Calculated properties

Co$_3$Cu$_2$ (Immm), +1.6% uniaxial strain along [100]
functional: MEAM (force field)
volume: 12 Å³/atom

Pt$_3$Fe (C2/m)
functional: GGA-PBE
mean distance from the Pt site to its 12 nearest neighbours: 2.768 Å